| Crystal | System | Method | Remark | Result |
|---|---|---|---|---|
| α-cristobalite SiO₂(101) with 4.9 single Si-OH groups per nm² | reaction O-Zr(C5H5)(NMe2)2* + O3 → O-Zr(C5H5)(NMe2)(NMeCH2-OOOH)* (oxidant's insertion; following O-H* + ZrCp(NMe2)3 → O-Zr(C5H5)(NMe2)2* + HNMe2; the grafted Zr is bonded to one O of the surface), 1.63 nm² slab cell | r2SCAN+rVV10 | not checked against measurements; a higher saddle may lie on the way; a lower path may exist; an electron probably moves on adsorption; one determinant describes ozone poorly; the surface has already gained unpaired spins | transition-state energy relative to the adsorbed state 0.47 eV; overall energy barrier (largest rise from any state to a later one) 0.47 eV |
| OH/NH-terminated β-Si₃N₄(0001) (6.0 OH/nm², 6.0 NH/nm²) | etch step (*N)2(*NH)Si(OH) + HF(g) + NH3(g) → (*N)(*NH)SiF(OH) + *NH + NH3(g) (HF breaking the Si-N back bond (to *N), with NH3 as the proton's relay), periodic slab with a lateral area of 1.50 nm² | rev-vdW-DF2//r2SCAN+rVV10 | r2SCAN+rVV10 missed its lab check on barriers; a higher saddle may lie on the way; a proton is already shared or passed in the adsorbed state; the saddle covers only a later part of the step; the surface is metastable, as it has a lower form | intrinsic activation barrier (referenced to the adsorbed reactants) 1.43 eV; overall energy barrier (largest increase from any state to a subsequent one, including desorption) 1.57 eV |
| Ge(111) with a full layer of H, one on each top Ge atom | etch step (*Ge)2GeI2 + I2(g) → (*Ge)GeI3 + *GeI (I2 breaking the Ge-Ge back bond; once the site has reacted with 1 HI), lateral cell area of 1.25 nm² | RPBE//r2SCAN+rVV10 | r2SCAN+rVV10 missed its lab check on barriers; a lower path may exist; other bonds change too | ΔE‡ relative to the adsorbed state 1.37 eV; transition-state energy vs. reactants at infinite separation 1.37 eV; overall barrier (largest rise from any state to a later one) 1.37 eV |
| CH₃-Si(111) (every atop Si site bearing one CH₃) | etch step (*Si)3Si(CH3) + HCl(g) → (*Si)3SiCl + CH4(g) (HCl replacing CH3), periodic slab with a lateral area of 1.15 nm² | RPBE//r2SCAN+rVV10 | r2SCAN+rVV10 missed its lab check on barriers; a lower path may exist | intrinsic activation barrier (referenced to the adsorbed reactants) 2.77 eV; relative TS energy (separated reactants = 0) 2.80 eV; energy barrier for the back reaction from the adsorbed product complex 4.06 eV; overall energy barrier (largest increase from any state to a subsequent one, including desorption) 2.80 eV |